formula & symmetry & case & theory & remark & result \\
\hline
GaAl3P4 & P-43m & Rh on Ga's site, an ordered alloy, in the growth that favours it most, with chemical potentials relative to the elements of -1.3 eV for Rh and -0.59 eV for Ga & r2SCAN with HSE06 band edges & an unsure finite-size correction; not checked against measurements & ΔE$_f$(q = -3) with the Fermi energy at the VBM 9.46 eV \\
amorphous oxide with a metal composition of In:Ga:Zn = 1:4:1 & - & Ga atom (bonded to 4 O; 3.90 Å from the defect) at interstitial H (charge +1; as a hydroxyl; nearest metals Ga at 2.5 Å, Ga at 2.6 Å, Ga at 2.6 Å, Ga at 3.1 Å and Ga at 3.2 Å) & LAK on r2SCAN geometries & such values missed their lab check; a learned potential made the glass & ⁷¹Ga quadrupole coupling constant (C_Q) 16.5 MHz \\